DFT-r2SCAN gives the gadolinium bismuth gold oxide Gd$_2$BiAuO$_6$ [No. 2] a magnitude of C$_Q$(Bi) of 231 MHz and a highest Bi NQR frequency of 38.3 MHz.